First-principles data

1. GaF3(01-12) slab at its fivefold-coordinated site, reaction Ga(NH3)* + 3 F* → Ga vacancy + GaF3(NH3)(g) at a top Ga atom (originally bonded to 5 F), 2.01 nm² supercell: rev-vdW-DF2//r²SCAN+rVV10 (remark: not checked against measurements) energy required for desorption of the etch product 4.49 eV
2. chlorinated (-111)-oriented slab of monoclinic HfO2 with 9.2 × 10¹⁴ chlorine atoms per cm², reaction Hf(OiPr)* + 3 Cl* → Hf vacancy + HfCl3(OiPr)(g) at a top Hf atom (originally bonded to 4 O and 3 Cl), 1.31 nm² supercell: RPBE//r²SCAN+rVV10 (remark: not checked against measurements; a state may be metastable; includes the strain of a crowded layer; may include a rearrangement of the surface) energy required for desorption of the etch product -0.43 eV
3. amorphous Al2O3 with 7.2 F/nm², reaction Al(NH3)2* + 3 F* → Al vacancy + AlF3(NH3)2(g) at a top Al atom (originally bonded to 2 O and 2 F), 1.11 nm² supercell: r²SCAN+rVV10 (remark: not checked against measurements; a state may be metastable; one patch of a glass that a learned potential made; the surface is metastable, as it has a lower form) energy required for desorption of the etch product 3.04 eV
4. NiCl2(10-14) with a single NiCl2 unit added, reaction Ni(acac)2* → Ni(acac)2(g) at the added Ni atom (originally bonded to 4 Cl), 1.44 nm² supercell: ωB97M-V//r²SCAN+rVV10 (remark: not checked against measurements; another spin state is close in energy) energy required for desorption of the etch product 2.15 eV